Calculated properties

Task: estimate the r2SCAN + Boltzmann transport with a constant mean free path result for IrYGe (Pnma) (DFT-r2SCAN optimised structure, b$_0$ < a$_0$ < c$_0$) (remark: this method missed its lab check; the mean Hall coefficient's sign depends on the scattering that is assumed; the bands' parts of the mean Hall coefficient nearly cancel, so unequal scattering could change even its sign).
Answer: ordinary Hall coefficient for B ∥ a and ω$_{cτ}$ ≪ 1 at 295 K (R$_H$ < 0 for electrons) 4.89 ×10⁻¹⁰ m³/C, ordinary Hall coefficient for B ∥ b and ω$_{cτ}$ ≪ 1 at 295 K (R$_H$ < 0 for electrons) 1.96 ×10⁻¹⁰ m³/C, initial slope dρ_H/dB of the ordinary Hall resistivity at 295 K for B ∥ c (negative if electron-like) -8.87 ×10⁻¹⁰ m³/C and direction-averaged ordinary low-field Hall coefficient R$_H$ at 295 K (negative for electrons) -0.675 ×10⁻¹⁰ m³/C

Q: What does r2SCAN meta-GGA give for ZnO (P63mc) (wurtzite structure, in tension along [10-10], other stresses relaxed)?
A: The true stress in tension at 1% strain is 1.23 GPa, the true stress in tension at 2.5% strain is 3.11 GPa, the true stress in tension at 5% strain is 6.37 GPa, the true stress in tension at 7.5% strain is 9.76 GPa, the true stress in tension at 10% strain is 13.2 GPa and the true stress in tension at 12.5% strain is 16.4 GPa.

Q: What does B2GP-PLYP-D3(BJ)//ωB97X-D3(BJ) give for gaseous Mo(PhEt) (name: (ethylbenzene)molybdenum) (remark: not checked against measurements)?
A: The vertical IE is 5.81 eV, the ionization energy (adiabatic) is 5.79 eV, the EA (vertical) is 0.52 eV, the adiabatic electron affinity is 0.60 eV and the VDE of the anion is 0.55 eV.

Task: estimate the rev-vdW-DF2 result for the fragmentation of adsorbed SiH$_3$N(CH$_3$)$_2$ into N(CH$_3$)$_2$ and SiH$_3$ adspecies on Si-terminated NbSi$_2$(10$\bar{1}$2) (remark: the saddle has no imaginary mode on a rigid slab; it probably has a faster way to split).
Answer: N-Si bond length in the transition state (breaking bond) 2.53 Å, net QTAIM charge on the adsorbate in the transition state -1.02 e and zero-point energy correction to the forward activation energy -0.07 eV

Q: What does rev-vdW-DF2//r2SCAN+rVV10 give for the removal of one surface atom as AlF3(g) on NiAl (110) surface, bare before adsorption, with 17.3 × 10¹⁴ F atoms/cm² adsorbed (in-plane supercell area: 0.92 nm2) (remark: not checked against measurements; a rebuilt layer, which a real surface needn't reach; an upper bound)?
A: The energy cost of removal at the easiest site found, with any ligands abstracted from the surface is 2.43 eV.

Q: What does DFT (PBEsol) give for wurtzite-structure GaN with 25% of its cation sites occupied by Dy (fully relaxed, single Ga$_{36}$Dy$_{12}$N$_{48}$ SQS) (remark: not checked against measurements)?
A: The open-circuit LA velocity along c, v$_L$^D is 6.08 km/s.

Task: estimate the ωB97X-D3(BJ) result for the product complex of the gas-phase ligand exchange MoO2F2 + Si2H6 → MoH(O)2F + SiH3SiH2F (singlet).
Answer: scissile Mo–F bond distance 2.50 Å, Mo-F Mayer bond order (bond broken by the reaction) 0.14, scissile Si–H bond distance 3.81 Å, Si-H Mayer bond order (bond broken by the reaction) 0.00, d(Mo–H) for the bond formed by the reaction 1.70 Å and Mayer bond order of the new Mo–H bond made by the reaction 0.95

Q: What does PBEsol on r2SCAN geometries give for the deformation-type intrinsic stacking fault (I2) on (0001) in a random hcp Ru$_{0.833}$Rh$_{0.167}$ alloy (no solute redistribution) (remark: the same calculation in r2SCAN missed its lab check)?
A: The planar fault energy is 522 mJ/m².

Q: What does r2SCAN+rVV10 give for a Hf atom (in C4H11HfN2; bonded to 2 N and C, and to 2 O of the surface) of the adsorbed product of the step O-Hf(NMe2)3* → O-Hf(NMe2)(NMeCH2)* + HNMe2 (earlier: Hf(NMe2)4 binds at O-H and loses NMe2 as HNMe2) on OH-terminated m-HfO$_2$($\bar{1}$11) (terminal OH: 2.3 nm⁻², bridging OH: 2.3 nm⁻²) (surface coverage 0.76 nm⁻²) (remark: the product may have lower forms)?
A: The min. Hf-N bond distance is 2.15 Å, the largest bonded Hf–N distance is 2.16 Å, the bonded Hf–C distance is 2.22 Å, the d$_{min}$(Hf_ads–O_surf) is 1.92 Å, the max. Hf-O bond length (adsorbate-substrate) is 2.05 Å and the vertical offset Δz from the highest non-H atom of the pre-adsorption surface is 0.7 Å.

Q: What does optB88-vdW on rev-vdW-DF2 geometries give for an ordered monolayer of the alkyne C10H18 (R-C≡CH → RCC* + ½ H2, R = octyl) on uncoated TiN(100) substrate (coverage 4.48 molecules nm⁻², 2 per surface cell) (remark: not checked against measurements; noisy by about 0.05 eV)?
A: The work function Φ of the uncoated substrate is 3.18 eV.

Q: What does r2SCAN+rVV10 give for the reaction Ru(tmm)(CO)3 → Ru(tmm)(CO)2* + CO (Ru(tmm)(CO)3 = tricarbonyl(trimethylenemethane)ruthenium) at a full inhibitor layer of bis(dimethylamino)dimethylsilane (bound by SiMe2(NMe2)2 + H* → SiC4H12N* + C2H7N; 2.0 per nm²), less one molecule per cell, on amorphous TiO$_2$ with 4.1 OH/nm² (1.46 nm² periodic slab model) (remark: one patch of a glass that a learned potential made)?
A: The QTAIM charge of the reacting O atom at the transition state is -1.09 e, the QTAIM charge of the reacting Ru atom at the transition state is 0.88 e and the QTAIM charge of the reacting C atom at the transition state is 1.14 e.

Task: estimate the a mean-field microkinetic model on rev-vdW-DF2 (worse than guessing on published processes) result for the Ir(C2H4)2Cp/O$_3$ thermal ALD process for Ir on Ir(111) (doses: 10 Pa for 2 s then 100 Pa for 10 s, with 5 s purges) (remark: this model missed its lab check; the model has no sink for the precursor's carbon, so any that stays limits growth; saturation is unsure, as dense layers rebuild the surface; no growth of Ir, with solid IrO2 favoured; that may be false, as this functional puts deposition too far uphill).
Answer: net number of Ir atoms deposited per unit area per cycle at 100 °C 0.00 atoms/nm² and net number of Ir atoms deposited per unit area per cycle at 200 °C 0.033 atoms/nm²